First-principles data

Calculations on orthorhombic CaYCuTe$_{3}$ in Cmcm, no. 63 with r2SCAN+rVV10 yield an electron effective mass along the a axis of 0.30 m_e, an electron effective mass along c of 1.1 m_e and a m$_{e}$*[010] of 1.4 m_e. With r2SCAN+rVV10, we obtain for triclinic C$_{30}$H$_{18}$N$_{6}$O$_{4}$S$_{12}$ in P$\bar{1}$, no. 2 an effective mass of electrons at an angle of 9° to [10$\bar{1}$] of 30 m_e. With r²SCAN, we obtain for monoclinic KPH$_{2}$S$_{2}$ in C2/c, no. 15 an electron m* at 2° relative to the a axis of 0.59 m_e, a m$_{e}$*[010] of 0.65 m_e and a conduction-band effective mass at 2° from the normal to the (001) plane of 3.2 m_e. Calculations on rhombohedral Lu$_{3}$BiSn$_{4}$O$_{14}$ in R$\bar{3}$m, no. 166 with r²SCAN yield an ab-plane effective electron mass of 0.58 m_e and an electron effective mass along c of 0.41 m_e. Calculations on monoclinic Sc$_{2}$IBr$_{3}$ in C2/m, no. 12 with r2SCAN+rVV10 yield a m$_{e}$*[010] of 1.0 m_e. With r2SCAN+rVV10, we obtain for Bi5Ga3Cl12 in R-3c an ab-plane effective electron mass of 4.9 m_e and an electron effective mass along c of 4.8 m_e. With r²SCAN, we obtain for triclinic Ca$_{2}$Ru$_{7}$O$_{18}$ in P$\bar{1}$, no. 2 a CB effective mass m$_{e}$* at 30° from the a* direction of 2.4 m_e, an electron effective mass at 12° from the b axis of 3.4 m_e and a conduction-band effective mass at 23° from the normal to the (001) plane of 5.5 m_e. With r2SCAN+U, we obtain for rhombohedral Mg$_{2}$FeSbO$_{6}$ in R3, no. 146 an ab-plane effective electron mass of 6.1 m_e and an electron effective mass along c of 7.2 m_e. With r2SCAN+rVV10, we obtain for Bi2MnTe4 in C2/m a m$_{e}$*[010] of 0.51 m_e, an effective mass of electrons at an angle of 7° to [10$\bar{1}$] of 0.66 m_e and an effective mass of electrons at an angle of 16° to [101] of 0.76 m_e. With r2SCAN+rVV10, we obtain for monoclinic InSCl in P2$_{1}$/c, no. 14 an electron m* at 4° relative to the a axis of 0.41 m_e and an electron effective mass perpendicular to that direction of 0.35 m_e. With r2SCAN+rVV10, we obtain for monoclinic Tl$_{4}$InBr$_{7}$ in C2/m, no. 12 a m$_{e}$*[010] of 0.60 m_e, an electron m* at 9° relative to the a axis of 1.0 m_e and a conduction-band effective mass at 9° from the normal to the (001) plane of 1.7 m_e. With r2SCAN+rVV10, we obtain for monoclinic Bi$_{3}$PS$_{3}$ in P2$_{1}$/m, no. 11 a m$_{e}$*[010] of 0.19 m_e, a CB effective mass m$_{e}$* at 2° from the a* direction of 0.24 m_e and an electron effective mass at 2° from the c axis of 0.50 m_e. With r2SCAN+U+rVV10, we obtain for monoclinic TlAgMnCl$_{4}$ in P2$_{1}$/m, no. 11 a m$_{e}$* along [10$\bar{1}$] of 0.44 m_e, a m$_{e}$*[010] of 0.60 m_e and an effective mass of electrons at an angle of 19° to [101] of 0.70 m_e. Calculations on trigonal Ni$_{3}$P$_{2}$Se$_{8}$ in P$\bar{3}$m1, no. 164 with r2SCAN+rVV10 yield an ab-plane effective electron mass of 0.32 m_e and an electron effective mass along c of 0.47 m_e. With r2SCAN+rVV10, we obtain for monoclinic K$_{3}$Pu$_{2}$SbTe$_{6}$ in C2/m, no. 12 a m$_{e}$*[010] of 8.0 m_e and an electron effective mass along the a axis of 23 m_e. Calculations on orthorhombic TlMnScSe$_{3}$ in Cmcm, no. 63 with r2SCAN+rVV10 yield an electron effective mass along c of 1.3 m_e, an electron effective mass along the a axis of 2.2 m_e and a m$_{e}$*[010] of 5.1 m_e. Calculations on orthorhombic Pb$_{4}$IF$_{7}$ in Cmcm, no. 63 with r²SCAN yield an electron effective mass along the a axis of 0.56 m_e, a m$_{e}$*[010] of 0.60 m_e and an electron effective mass along c of 0.82 m_e. Calculations on RbV2O6H in C2/c with r²SCAN yield an electron effective mass along the a axis of 2.5 m_e and an effective electron mass along c* of 4.5 m_e. With r²SCAN, we obtain for orthorhombic Rb$_{2}$MoO$_{2}$F$_{4}$ in Ama2, no. 40 an electron effective mass along the a axis of 10 m_e and an electron effective mass along c of 18 m_e. With r2SCAN+rVV10, we obtain for trigonal Bi$_{4}$SnS$_{7}$ in P$\bar{3}$m1, no. 164 an ab-plane effective electron mass of 0.18 m_e. Calculations on CsU2O4F5 in Cmcm with r²SCAN yield an electron effective mass along c of 11 m_e and an electron effective mass along the a axis of 12 m_e. With r2SCAN+rVV10, we obtain for monoclinic C$_{8}$H$_{8}$Br$_{2}$N$_{2}$O$_{3}$ in Cc, no. 9 an effective mass of electrons at an angle of 9° to [10$\bar{1}$] of 6.1 m_e and an effective mass of electrons at an angle of 13° to [101] of 26 m_e. With r2SCAN+rVV10, we obtain for orthorhombic BiCdSe$_{2}$Br in Pnma, no. 62 a m$_{e}$*[010] of 0.16 m_e, an electron effective mass along the a axis of 0.38 m_e and an electron effective mass along c of 2.3 m_e. With r²SCAN, we obtain for rhombohedral BePtF$_{6}$ in R$\bar{3}$, no. 148 an ab-plane effective electron mass of 9.4 m_e and an electron effective mass along c of 3.3 m_e. Calculations on K2Cr(CO3)(PO4) in P21/m with r2SCAN+U yield a m$_{e}$*[010] of 0.50 m_e. Calculations on monoclinic FrAlS$_{2}$ in C2/c, no. 15 with r2SCAN+rVV10 yield a conduction-band effective mass at 20° from the normal to the (001) plane of 0.26 m_e, an effective mass of electrons at an angle of 9° to [10$\bar{1}$] of 0.32 m_e and a m$_{e}$*[010] of 0.34 m_e. Calculations on monoclinic MgAmSi$_{2}$O$_{6}$ in C2/c, no. 15 with r²SCAN yield an effective mass of electrons at an angle of 15° to [10$\bar{1}$] of 0.38 m_e, an effective mass of electrons at an angle of 19° to [101] of 0.42 m_e and a m$_{e}$*[010] of 0.44 m_e. With r2SCAN+rVV10, we obtain for tetragonal BaPbTeSe in P4/mmm, no. 123 an ab-plane effective electron mass of 0.75 m_e and an electron effective mass along c of 0.087 m_e. With r²SCAN, we obtain for triclinic Na$_{4}$PuO$_{4}$(OH)$_{3}$·2H$_{2}$O in P$\bar{1}$, no. 2 an electron m* at 14° relative to the a axis of 30 m_e. With r2SCAN+rVV10, we obtain for tetragonal Ba$_{2}$TeSe in P4/mmm, no. 123 an ab-plane effective electron mass of 0.34 m_e and an electron effective mass along c of 0.59 m_e. Calculations on orthorhombic CaPd$_{3}$O$_{6}$ in Cmmm, no. 65 with r²SCAN yield an electron effective mass along the a axis of 1.6 m_e, an electron effective mass along c of 1.8 m_e and a m$_{e}$*[010] of 4.7 m_e. Calculations on monoclinic KLaGeS$_{4}$ in P2$_{1}$, no. 4 with r2SCAN+rVV10 yield a m$_{e}$*[010] of 0.60 m_e, an electron m* at 8° relative to the a axis of 1.4 m_e and a conduction-band effective mass at 8° from the normal to the (001) plane of 11 m_e.